At the binary-encounter-Bethe (BEB) theory on G0W0 levels//ωB97X-D3(BJ) level, gaseous ZrOI (name: iodooxozirconium) (remark: not checked against measurements) shows a peak electron-impact TICS of 12.9 Å² and a position of the maximum in the electron ionisation cross-section of 60 eV.

At the binary-encounter-Bethe (BEB) theory on G0W0 levels//ωB97X-D3(BJ) level, gaseous Co(PF3)2 (name: bis(trifluorophosphine)cobalt) (remark: not checked against measurements) shows a peak electron-impact TICS of 16.9 Å² and a position of the maximum in the electron ionisation cross-section of 110 eV.

According to binary-encounter-Bethe (BEB) theory on G0W0 levels//ωB97X-D3(BJ), gaseous RhBr(CO)3 (name: bromotricarbonylrhodium) (remark: not checked against measurements) has a peak electron-impact TICS of 19.0 Å² and a position of the maximum in the electron ionisation cross-section of 80 eV.

According to binary-encounter-Bethe (BEB) theory on Hartree-Fock orbitals with an ωB97M-V threshold, gaseous MgCl(NMe2) (name: chloro(dimethylamido)magnesium) (remark: this method missed its lab check) has a peak electron-impact TICS of 13.9 Å².

At the binary-encounter-Bethe (BEB) theory on G0W0 levels//ωB97X-D3(BJ) level, gaseous Ir(OH) (name: hydroxoiridium) (remark: not checked against measurements) shows a peak electron-impact TICS of 9.65 Å² and a position of the maximum in the electron ionisation cross-section of 72 eV.

At the binary-encounter-Bethe (BEB) theory on G0W0 levels//ωB97X-D3(BJ) level, gaseous W(PF3)4 (name: tetrakis(trifluorophosphine)tungsten) (remark: not checked against measurements) shows a peak electron-impact TICS of 29.7 Å² and a position of the maximum in the electron ionisation cross-section of 100 eV.

According to binary-encounter-Bethe (BEB) theory on G0W0 levels//ωB97X-D3(BJ), gaseous GeMe2Br2 (name: dibromodimethylgermane) (remark: this method missed its lab check) has a peak electron-impact TICS of 18.3 Å².

According to binary-encounter-Bethe (BEB) theory on G0W0 levels//ωB97X-D3(BJ), gaseous Ru(NMe2) (name: (dimethylamido)ruthenium) (remark: not checked against measurements) has a peak electron-impact TICS of 17.9 Å² and a position of the maximum in the electron ionisation cross-section of 68 eV.

According to binary-encounter-Bethe (BEB) theory on G0W0 levels//ωB97X-D3(BJ), gaseous Rh(EtCp)(CO)2 (name: dicarbonyl(ethylcyclopentadienyl)rhodium) (remark: not checked against measurements) has a peak electron-impact TICS of 29.9 Å² and a position of the maximum in the electron ionisation cross-section of 78 eV.

According to binary-encounter-Bethe (BEB) theory on G0W0 levels//ωB97X-D3(BJ), gaseous ZnH(OH) (name: hydrido(hydroxo)zinc) (remark: this method missed its lab check) has a peak electron-impact TICS of 5.51 Å².

According to binary-encounter-Bethe (BEB) theory on G0W0 levels//ωB97X-D3(BJ), gaseous SiH3(CH2tBu) (name: (neopentyl)silane) (remark: this method missed its lab check) has a peak electron-impact TICS of 19.1 Å².

At the binary-encounter-Bethe (BEB) theory on G0W0 levels//ωB97X-D3(BJ) level, gaseous SeEtF (name: ethylfluoroselenium) (remark: this method missed its lab check) shows a peak electron-impact TICS of 11.0 Å².

At the binary-encounter-Bethe (BEB) theory on G0W0 levels//ωB97X-D3(BJ) level, gaseous HOI (name: hypoiodous acid) (remark: this method missed its lab check) shows a peak electron-impact TICS of 7.12 Å².

At the binary-encounter-Bethe (BEB) theory on G0W0 levels//ωB97X-D3(BJ) level, gaseous WEtCl5 (name: pentachloro(ethyl)tungsten) (remark: not checked against measurements) shows a peak electron-impact TICS of 28.5 Å² and a position of the maximum in the electron ionisation cross-section of 68 eV.

At the binary-encounter-Bethe (BEB) theory on Hartree-Fock orbitals with an ωB97M-V threshold level, gaseous InCl3(OMe2) (name: trichloro(dimethyl ether)indium) (remark: this method missed its lab check) shows a peak electron-impact TICS of 19.5 Å².

According to binary-encounter-Bethe (BEB) theory on G0W0 levels//ωB97X-D3(BJ), gaseous TeH(NCO) (name: hydrido(isocyanato)tellurium) (remark: this method missed its lab check) has a peak electron-impact TICS of 9.96 Å².